Calculated properties

| Compound | Space group | Case | Functional | Remark | Result |
|---|---|---|---|---|---|
| monoclinic gallium(III) oxide | - | hafnium at the gallium position adjacent to beryllium at the gallium position, lowest-energy configuration for each charge state | DD-r2SCAN | not checked against measurements | relaxation volume for q = +1, EF at the VBM 1.9 Å3; defect relaxation volume in charge state +1 at EF = E_CBM 9.1 Å3 |
| gas-phase reaction MoH2Cp2 + SiF(OH)(OSiH3)2 → MoH(OSiF(OSiH3)2)Cp2 + H2 | - | second reactant: a molecular model of a silanol beside a fluoride; surface modeled: silica | ωB97X-D3(BJ) | - | Mo-O bond length in the first product (bond formed by the reaction) 2.08 Å; MBO(Mo–O) for the new bond in the first product 0.58; Hirshfeld charge of Mo in the first product 0.51 e; length of the hydrogen–hydrogen bond formed in the second reaction product 0.76 Å; order of the new H–H bond in the second reaction product from Mayer analysis 1.00 |
| zinc-blende GaP | F-43m | Tc on Ga's site, charge -1, spin 1/2, about C3v symmetry, nucleus: P with 1 Tc at 2.33 Å and 3 Ga at 2.34 Å, 2.33 Å from the atom with the most spin | DFT-HSE06 | the isotropic part lacks core polarization | ³¹P Fermi contact hyperfine constant 40.3 MHz; dipolar ³¹P hyperfine coupling T (A∥ = A_iso + 2T) 12.9 MHz |
| single Na adatom on the uncovered anatase TiO2(101) surface | - | - | HSE06//r2SCAN+rVV10 | the same calculation in r2SCAN+rVV10 missed its lab check on barriers; the program warned about an electronic state | activation energy for adatom hopping along the easiest direction 0.604 eV; adatom migration barrier for hopping in the second most favorable direction 1.030 eV |
| wurtzite ZnO | P63mc | Ag on Zn's site next to Si on Zn's site, charge +2, C1 symmetry, local vibrational mode: the 3rd highest of 4 | RPBE at r2SCAN's lattice | its lab check passed, but had no case like this | ω_harm 808 cm-1 |
| amorphous In-Ga-Zn oxide (In:Ga:Zn = 3:1:1) | - | O atom (bonded to 2 In and 1 Ga; 2.55 Å from the defect) at an O vacancy holding two H (charge 0; as two H on metals; the missing O was bonded to 3 In and 1 Zn; nearest metals In at 2.1 Å, In at 2.1 Å, Zn at 2.3 Å, In at 2.5 Å and Zn at 2.9 Å) | HSE06 on r2SCAN geometries | such values missed their lab check; a learned potential made the glass | C_Q (e²qQ/h) of ¹⁷O 5.26 MHz |
| polar orthorhombic (Pca21) Hf0.75Zr0.25O2 with Y on 12.5% of the cation sites and compensating vacancies on 3.12% of the O sites | - | zero pressure, one Hf21Zr7Y4O62 SQS | DFT-HSE06 | not checked against measurements | Hill-averaged bulk modulus 203 GPa; GH 92 GPa |
| F-covered Si(110) with one adatom bound to each topmost Si | - | etch step (*Si)(*SiF)SiF2 + F(g) → (*Si)SiF3 + *SiF• (F• breaking the Si-Si chain bond; once the site has reacted with 1 F2), supercell cross-section 1.25 nm² | r2SCAN+rVV10 | - | zero-point vibrational energy (ZPVE) contribution to the reaction energy from isolated reactants to product 0.07 eV |
| orthorhombic hafnia | Pca2_1, #29 | interstitial oxygen adjacent to titanium at the hafnium position, net charge 0, oxygen site of coordination number 3, defect symmetry C1 | PBEsol at r2SCAN's lattice | the structure may be metastable in r2SCAN | O–O bond length at the defect 1.435 Å |
| V_Si near the Al2O3/Si(001) interface | - | Si side of interface 1 (upper Si(001) face adjoining Al2O3), depth 4.6 Å, site with 4 Si neighbors | HISS | one site in one model; shallow levels aren't counted; the defect moves or rebonds away from this site; a nearby site is lower; a lower state of another sort isn't counted; includes a wider rearrangement of the stack | ground-state charge state in the p-type limit (EF at the Si VBM) 1 e; q at EF = E_CBM of Si -2 e |
| In-Ga-O in the amorphous phase (In:Ga at. ratio 1:2) | - | O atom (bonded to 2 In and 2 Ga; 3.08 Å from the defect) at interstitial H (charge -1; as a hydroxyl; nearest metals Ga at 2.5 Å, Ga at 2.6 Å, In at 2.8 Å, In at 3.0 Å and In at 3.1 Å) | LAK on r2SCAN geometries | such values missed their lab check; a learned potential made the glass; metals trap two of the electrons, and in HSE06 such forms are almost never as stable as charge +1; includes a lasting rearrangement of the glass | C_Q (e²qQ/h) of ¹⁷O 1.62 MHz |
| hexagonal molybdenum disulphide | P6_3/mmc, #194 | polytype 2H, shear plane (10-10), shear direction [-12-10], other σij = 0 | rev-vdW-DF2 | not checked against measurements; in r2SCAN+rVV10 an instability sets in before the peak | engineering shear strain γ at the ideal shear strength 19.2 % |
| gallium(III) arsenide | - | gallium-on-arsenic antisite adjacent to a gallium-on-arsenic antisite, charge -1, spin 1/2, about C1 symmetry, nucleus: As with 4 Ga at 2.45 to 2.49 Å, 4.14 Å from the atom with the most spin | DD-PBE0 on HSE06 geometries | sensitive to the k-mesh; the sign means little, as η is near 1 | ⁷⁵As NQCC -17.6 MHz |
| first transition state in the aqueous cleavage of the Si-Si bond of SiF-Si at a corner of a ten-atom cage cut from silicon and capped with H, as on a (111) face (a cluster model of silicon) by HF2⁻ with NH4⁺ | - | 3 further explicit waters, etchant at 1 mol/L, its parts already together, associative path; at this point: Si-F forms and H transfer | B3LYP-D4/C-PCM | - | r(Si–Si_leaving) 2.399 Å; absolute value of the imaginary frequency 97 cm-1; incipient Si–F bond length 2.311 Å; ∠(incoming group···central atom–leaving group) 177 ° |
| bilayer of MoSiGeN4 (N-Si-N-Mo-N-Ge-N from the bottom) on WSi2N4 sliding from AbBcBbA BcCaCcB to AbBcBbA CaAbAaC stacking | - | stacking notation starts at the bottom, capitals mark anions, common in-plane lattice imposed on the layers | DFT (LDA) | not checked against measurements | unit-cell parameter 2.905 Å; change in electrostatic potential difference across the slab (vacuum above minus vacuum below) -305.9 mV; switchable vertical polarization in 2D (half the absolute difference in areal dipole density between the two states) 1.354 pC/m; sliding barrier (out of AbBcBbA BcCaCcB stacking) 10.78 meV per unit cell; sliding barrier per area (out of AbBcBbA BcCaCcB stacking) 1.476 meV/Å²; sliding barrier (out of AbBcBbA CaAbAaC stacking) 10.69 meV per unit cell |
| amorphous Ga-Zn oxide (Ga:Zn = 1:1) | - | Zn atom (bonded to 4 O at 1.95 to 2.01 Å) (the higher in coupling of 2 such), defect-free, quenched sample 4 | HSE06 on r2SCAN geometries | such values missed their lab check; a learned potential made the glass | ⁶⁷Zn quadrupolar coupling constant C_Q 19.5 MHz |
| W(001)/o-Hf0.5Zr0.5O2/W(001) heterostructure with excess O at an areal density of 6.0 nm⁻² | - | O atom (bonded to 1 W at 2.03 Å and 2 Zr at 2.12 to 2.15 Å; 3.1 Å from the defect's centre; 2.2 Å into the orthorhombic Hf0.5Zr0.5O2 from the electrode's outer plane that the polarization points towards) at N on O's site (in the electrode's outer plane that the polarization points towards) in a stack | PBEsol ΔSCF on r2SCAN geometries | atoms' shifts narrowly missed their lab check; one small model of the interface; the stack has a lower, rebuilt form; includes a wider rearrangement of the stack; atoms move off their sites; the oxide's binding energies are probably too high | O 1s XPS peak position in binding energy (EF = 0, calibrated to one measured peak) 530.80 eV |
| ordered Hf0.5Zr0.5O2 | Pc, #7 | titanium at the hafnium position, total magnetization (μB): 0 for q = 0, 1 for q = -1 | HISS | such values missed their lab check | lattice relaxation energy in charge state 0, starting from the relaxed structure of charge state -1 1.19 eV; S (q = 0, from the q = -1 geometry) 23; effective vibrational energy ħΩ of the charge 0 state along the 0/-1 configuration coordinate 47 meV; lattice relaxation energy in charge state -1, starting from the relaxed structure of charge state 0 1.26 eV; S (q = -1, from the q = 0 geometry) 26; effective vibrational energy ħΩ of the charge -1 state along the 0/-1 configuration coordinate 43 meV |
| tetragonal CNTi2 | I4_1/amd, #141 | bound O–vacancy pair, with the vacancy on the Ti site,, O coordinated to 5 Ti, host C in off-lattice positions | DFT-r2SCAN | - | ħω_min of the three O normal modes (frozen host) 48 meV; ħω_2 of O in the frozen host (ω1 ≤ ω2 ≤ ω3) 48 meV; ħω_max of the three O modes (fixed host) 52 meV |
| the reaction SiCl4* → SiCl3* + Cl* on Si-terminated NiSi2(111) precovered with 5.2 Cl per nm² | - | 1.15 nm² cell | RPBE//rev-vdW-DF2 | the reactant is unbound in this method, so this means little | energy barrier for the surface reaction from the adsorbed initial state 1.76 eV |
| transition state of the gas-phase ligand exchange Rh(hfac)(CO)2 + Si2H6 → RhH(CO)2 + CF3C(O)CHC(CF3)OSiH2SiH3 | - | singlet path, step 2 of 2; hfac: hexafluoroacetylacetonate | ωB97X-D3(BJ) | - | d(Si–O) for the bond formed by the reaction 1.94 Å; Si-O Mayer bond order (bond formed by the reaction) 0.50 |
| SiH3Cl on Ni/Si-terminated NiSi(111) with preadsorbed Cp (1.9 nm⁻²) | - | cell cross-section 1.54 nm^2 | RPBE//rev-vdW-DF2 | the same calculation in rev-vdW-DF2 missed its lab check on clean surfaces; an adsorbed state may be short-lived; the clean surface's cell may differ in width; it binds differently on the clean surface | change in adsorption energy relative to the clean surface (positive = weaker binding) 0.03 eV |
| Ru(0001) with no preadsorbed species | - | loss peak (mostly the umbrella of CH3 bonded to three Ru) in the infrared difference spectrum (after less before, reacting groups only, field normal to the surface, 20 cm-1 line width) of the step Me* → CH2* + H* (earlier: Me is adsorbed alone), supercell cross-section 1.0 nm² | r2SCAN+rVV10 | not checked against measurements; the product may have lower forms | IR band strength lost per cell, taken as that of one line with the same peak amplitude 19 km/mol |
| In-Ga-O in the amorphous phase (In:Ga at. ratio 2:1) | - | In atom (bonded to 6 O at 2.07 to 2.65 Å), undefected host, quenched structure no. 5 | HSE06 on r2SCAN geometries | such values missed their lab check, which had only other elements; a learned potential made the glass | C_Q (e²qQ/h) of ¹¹⁵In 335 MHz |
| an extra Sn atom in amorphous Zr2Al2O7 | - | charge +2, mean over cells' lowest sites | DFT-r2SCAN | a learned potential made the glass | Bader charge of Sn 1.46 e; total spin magnetic moment 0.0 μB |
| In-Zn-O in the amorphous phase (In:Zn at. ratio 1:2) | - | O atom (of a hydroxyl; neighbours Zn at 2.04 Å (which has 4 O), In at 2.17 Å (6 O), In at 2.24 Å (5 O); H at 0.979 Å; 0.98 Å from the defect) at interstitial H (charge +1; as a hydroxyl; nearest metals Zn at 2.5 Å, In at 2.5 Å, In at 2.7 Å, In at 2.7 Å and In at 2.8 Å), smeared by 1 eV, energy axis anchored to the peak position measured for ZnO | r2SCAN with half a core hole | such values missed their lab check; a learned potential made the glass | O K-edge XANES onset energy at σ = 0.25 Mb 533.95 eV; O K-edge XAS centroid (528–548 eV) 540.22 eV; X-ray absorption peak energy Ep (O K edge, 1st of 3 peaks) 536.1 eV; energy of the 2nd of 3 peaks in the O K-edge XANES 540.3 eV; O K-edge XANES peak position (peak 3 of 3) 546.7 eV |
| In-Ga-O in the amorphous phase (In:Ga at. ratio 3:1) | - | O atom (bonded to 4 In; 3.29 Å from the defect) at an O vacancy (charge 0; the missing O was bonded to 4 In; nearest metals In at 1.5 Å, In at 2.2 Å, In at 2.2 Å, In at 2.5 Å and In at 3.7 Å) | LAK on r2SCAN geometries | such values missed their lab check; a learned potential made the glass | C_Q (e²qQ/h) of ¹⁷O -2.06 MHz |
| wet-etch reaction in which aqueous OH⁻ breaks the Si-Si bond of silicon modeled as a Si(SiH3)(OH)2-SiH3 cluster | - | A-type (associative) path, +1 explicit H2O, 1 M etchant | DLPNO-CCSD(T)/CBS//B3LYP-D4 plus ωB97M-V/SMD solvation | this method missed its lab check; with so few waters the separated reactants lie too high, so the etchant seems too reactive | relative free energy of the product complex (PC) at 25 °C, with the sum of the isolated reactants set to zero -139.8 kJ/mol |
| reaction CH2CHCH* + O* → CHCHCH* + OH* on the Rh(100) surface | - | - | RPBE//rev-vdW-DF2 | a lower path, on which other bonds change too, may exist | Ea relative to separately adsorbed reactants 1.33 eV |
| hydroxylated α-Al2O3(0001), with 15.3 bridging OH per nm² | - | C atom (in CH3AlClO3; bonded to 3 H and O) of the adsorbed product of the step O-AlMeCl* + O3 → O-AlCl(OOOMe)* (earlier: AlMe2Cl monomer binds at O-H and loses Me as CH4), coverage 0.73 per nm² | r2SCAN+rVV10 | the product may have lower forms | internuclear distance of the carbon-hydrogen bond 1.09 Å; internuclear distance of the carbon-oxygen bond 1.42 Å; height above the topmost non-hydrogen atom of the adsorbate-free surface 4.3 Å |
| magnesia | - | mercury at the magnesium position, charge +1, spin 1/2, about D4h symmetry | DD-PBE0 on HSE06 geometries | - | total spin population on the Hg atoms 0.24 electrons; total spin population on the Mg atoms -0.01 electrons; total spin population on the O atoms 0.77 electrons |
| (0001)-oriented β-Si3N4 with 6.0 NH2 and 6.0 NH surface species per nm² | - | band of the bend of CH bonded to two C and Ru (mixed with the C-C stretch of CH bonded to two C and Ru; the 2nd highest in wavenumber of 4 such; 2 modes per cell) at the reacting site after the step N-H* + RuCp2 → N-Ru(C5H5)* + CpH, supercell cross-section 1.5 nm² | r2SCAN+rVV10 | such values missed their lab check in r2SCAN+rVV10; the product may have lower forms | harmonic freq. (intensity-weighted avg.) 1063 cm-1 |